Calculations on the aluminum ruthenium oxide Al2RuO6 (Pnma, #62) with DFT-r2SCAN (remark: the magnetic order is undecided) yield a magnetic moment of 0.22 μB per atom.
With DFT-r2SCAN, we obtain for CrAs (P4/nmm) a G-modulus of 52 GPa and a Young's modulus of 130 GPa.
Calculations on the bismuth aluminum ruthenium telluride BiAlRuTe5 (P-3m1, #164) with r²SCAN+rVV10 yield a calculated VBM–CBM gap of 0.00 eV.
With DFT-r2SCAN, we obtain for the chromium aluminum carbide Cr3AlC2 (P6_3/mmc, #194) a crystal density of 5.26 g/cc, a ΔE vs. competing phases of 36 meV per atom, an E_coh of 4.94 eV/atom and a total density of states (TDOS) at EF of 0.59 per eV per atom.
With DFT-r2SCAN, we obtain for the (011) ordered CoAs0.5P0.5 surface (P2_1/m, #11) an electron work function of 5.05 eV.
With DFT-r2SCAN, we obtain for the (110) facet of iron ruthenium germanide Fe2RuGe7 (I4/mmm, #139) an electron work function of 4.42 eV.
With DFT-r2SCAN, we obtain for InTi3N3 (P4/mmm) a crystal density of 5.64 g/cc, a ΔE vs. competing phases of 213 meV per atom, an E_coh of 5.85 eV/atom and a total density of states (TDOS) at EF of 0.45 per eV per atom.
With r²SCAN with spin-orbit coupling in second variation, we obtain for Fe3RhO6 (R3) an orbital moment mL of the most magnetic atom calculated with r²SCAN of 0.021 μ_B.
With r²SCAN+rVV10, we obtain for the titanium vanadium sulfide TiV2S7 (P-1, #2) an atomic volume of 18.4 Å3/atom.
Calculations on the titanium rhenium oxide TiReO4 (I4_1md, #109) with r²SCAN+U yield a G-modulus of 94 GPa and a Young's modulus of 250 GPa.
With r²SCAN+rVV10, we obtain for Ba3PbPo3Te (Pm-3m) (remark: without spin-orbit coupling) a calculated VBM–CBM gap of 1.17 eV.
With DFT-r2SCAN, we obtain for the zirconium titanium oxide Zr2TiO6 (Pbcn, #60) an E_f of -3.59 eV/atom.
With r²SCAN+U, we obtain for CuFeCrO3 (P-3) a magnetic moment of 0.14 μB per atom.
Calculations on LiMg8Mn2ScV3O15 (Cm, #8) with r²SCAN+U yield an atomic volume of 9.8 Å3/atom.
With r²SCAN+U, we obtain for the cadmium nickel rhodium oxide CdNiRhO4 (Imma, #74) a G-modulus of 40 GPa and a Young's modulus of 111 GPa.
Calculations on the (10-1) Gd2Si2O7 surface (P2_1/c, #14) with DFT-r2SCAN yield a γ_surf of 0.73 J m-2.